Crystal & Space group & System & Method & Surface formation energy [J/m2] \\
\hline
Ca-In compound CaIn2 & P63/mmc & (20-23) surface & r2SCAN+rVV10 & 1.0 \\
sodium bismuth tantalum oxide (NaBi5Ta4O18) & Cm & (11-1) surface & DFT-r2SCAN & 0.9 \\
Zr8C2N3 & C2/m & (001) surface & DFT-r2SCAN & 2.2 \\
Be2SnSiAs4 & I-4 & (110) surface & DFT-r2SCAN & 0.9 \\
sodium calcium osmium oxide (NaCa2OsO6) & P21/c & (011) surface & DFT-r2SCAN & 0.8 \\
titanium nitride (Ti5N2) & C2/c & (21-1) surface & DFT-r2SCAN & 2.4 \\
Th3C2O & Immm & (010) surface & r2SCAN+rVV10 & 1.2 \\
Th3In2C & P4132 & (310) surface & DFT-r2SCAN & 1.0 \\
beryllium iron oxide (BeFe2O4) & Pnma & (201) surface & r2SCAN+U & 1.5 \\
Ti6BN3 & P21/m & (10-2) surface & DFT-r2SCAN & 2.3 \\
LiMgAg3 & P21/m & (10-3) surface & DFT-r2SCAN & 0.9 \\
palladium silicide (Pd2Si) & I4/mmm & (101) surface & DFT-r2SCAN & 1.1 \\
calcium aluminum oxide (Ca2Al2O5) & Ima2 & (110) surface & r2SCAN+rVV10 & 1.7 \\
Ba-Ca-Ga compound Ba3CaGa3 & P63/mmc & (11-20) surface & DFT-r2SCAN & 0.6 \\
Mg-Ir-Bi compound Mg6IrBi2 & P-62m & (11-20) surface & DFT-r2SCAN & 0.6 \\
indium bismuth telluride (In5Bi2Te) & Cm & (001) surface & r2SCAN+rVV10 & 0.4 \\
Ta-Nb-Cu-Al compound TaNbCu2Al2 & Amm2 & (111) surface & DFT-r2SCAN & 2.4 \\
KTa2Se4 & Pm & (112) surface & r2SCAN+rVV10 & 0.3 \\
lithium barium magnesium germanide (Li2BaMg2Ge2) & R-3m & (01-15) surface & r2SCAN+rVV10 & 0.8 \\
Ni4Nb2O9 & P-3c1 & (10-10) surface & r2SCAN+U & 1.2 \\
zinc titanium nitride (ZnTiN2) & P3m1 & (20-21) surface & DFT-r2SCAN & 1.6 \\
Dy-Fe-Al compound Dy2Fe14Al3 & R3m & (0001) surface & DFT-r2SCAN & 2.0 \\
thortveitite (Sc2Si2O7) & - & (110) surface & DFT-r2SCAN & 1.0 \\
tantalum boride (Ta2B) & I4/mcm & (001) surface & DFT-r2SCAN & 3.0 \\